{"compound": "TiN(111), with a full layer of O in the places of the next N, and H on one O in three", "system": "reaction O-H* + HfCp2Me2 → O-Hf(C5H5)Me2* + CpH (HfCp2Me2 = bis(cyclopentadienyl)dimethylhafnium), 0.93 nm² cell", "method": "r2SCAN+rVV10", "final-state (FS) bond length of the new Hf–O bond [Å]": 2.22}
{"compound": "chlorine-covered rutile TiO2(110) with 2.6 on-top and 2.6 bridge-site Cl atoms per nm²", "system": "etch step *TiCl2 + *O + HF(g) + H2O(g) → *TiCl2-F + *O-H + H2O(g) (HF splitting its H-F bond over TiCl2 and O, with H2O as the proton's relay), at a site where one Ti atom starts bonded to O at 1.83, O at 1.84, O at 1.96, O at 2.01, Cl at 2.47, Cl at 2.50 Å, 1.15 nm² cell", "method": "ωB97M-V//r2SCAN+rVV10", "remark": "not checked against measurements; includes the strain of a crowded layer; other bonds change too; sensitive to the slab's thickness; the product isn't quite the equation's", "ΔE (separated reactants → separated products) [eV]": -0.57, "energy of reaction from the isolated reactants to the adsorbed products, without desorption [eV]": -1.38, "energy of the desorbed gaseous product relative to its adsorbed state [eV]": 0.81}
{"compound": "bare Cu(111) slab", "system": "RuO4 adsorbed on a full inhibitor layer of CF3COOH (bound by CF3COOH → C2O2F3* + ½ H2; 6.1 per nm²), 1.48 nm² cell, gas at 10 Pa", "method": "transition-state theory on optB88-vdW//r2SCAN+rVV10", "remark": "not checked against measurements; it binds more strongly between the inhibitors; rates may be too high at low temperature; with estimated vibrations", "log10 of the fractional coverage of physisorbed or chemisorbed intact molecules in equilibrium with the gas at 250 °C, not counting reactions": -9.0}
{"compound": "surface reaction CCCCC(a) → CCC(a) + C2(a) over Si-terminated IrSi(011) (axes b < a < c)", "method": "optB88-vdW//rev-vdW-DF2", "remark": "not checked against measurements", "reaction energy with each species adsorbed separately [eV]": 0.46}
{"compound": "amorphous In-Ga oxide (In:Ga = 2:1)", "system": "In atom (bonded to 5 O and 1 H; to 6 O without the defect; 2.11 Å from the defect) at an O vacancy holding one H (charge +1; as H on metal; the missing O was bonded to 2 In and 1 Ga; nearest metals In at 2.0 Å, In at 2.1 Å, Ga at 2.8 Å, In at 3.1 Å and Ga at 3.2 Å)", "method": "r2SCAN", "remark": "such values missed their lab check, which had only other elements; a learned potential made the glass; includes a lasting rearrangement of the glass", "¹¹⁵In quadrupolar coupling constant C_Q [MHz]": 206, "electric field gradient asymmetry parameter": 0.34}
{"compound": "D022 TaPd3", "system": "r2SCAN structure", "method": "LAK", "mean Fermi velocity v_F [×10⁵ m/s]": 6.45}
{"compound": "a-Si3N4 with 4.3 NH2 sites and 4.3 NH sites per nm² of surface", "system": "Hf atom (bonded to 4 Cl, and to 2 N of the surface) of intact adsorbed HfCl4, coverage 0.86 per nm²", "method": "r2SCAN ΔSCF on r2SCAN+rVV10 geometries", "remark": "its lab check passed, but had no case like this; one small patch, and a learned potential made the glass; the surface is metastable, as it has a lower form; its calibration, in a metal, may not carry over; less sure, as electrons probably drifted into a level that the hole pulls down; less sure for a transition metal in a compound", "Hf 4f7/2 XPS peak position on a binding-energy scale zeroed at the adsorbate-free surface's vacuum level and calibrated with one measured line [eV]": 21.21}
{"compound": "gaseous SiEt3Cl", "system": "name: chlorotriethylsilane", "method": "ωB97M-V//ωB97X-D3(BJ)", "energy change on structural relaxation of the cation after vertical ionization [eV]": -0.78}